Calculated properties

Compound	Functional	Remark	Adatom binding energy at the foot of the step, relative to the free atom (negative if bound) [eV]
a single Rh adatom at a B step (with a triangular microfacet) of Rh(111)	r²SCAN+rVV10	this method missed its lab check on metal adatoms; the slab's magnetism may be an artefact	-5.197
single Ir adatom at a B-type step on Ir(111) with Mn in every other edge site	RPBE	the same calculation in r2SCAN+rVV10 missed its lab check on metal adatoms; the adatom is metastable, as it's lower once it enters or rearranges the surface; the added element's arrangement is assumed	-5.597
single Cu adatom at a step running parallel to the close-packed rows of Cu(100)	r²SCAN+rVV10	this method missed its lab check on metal adatoms	-3.867
a single Pt adatom at a close-packed step of Mo(110)	RPBE	the same calculation in r2SCAN+rVV10 missed its lab check on metal adatoms	-5.929